Calculated properties

Ba2HfS2Se2 (space group I4/mmm, tetragonal), (001) in-plane biaxial strain of -1.2% by DD-r2SCANH -> calculated band gap 1.74 eV
AlB2As3 (space group I-4m2, tetragonal), at a pressure of 10 GPa by MVS -> calculated band gap 0.94 eV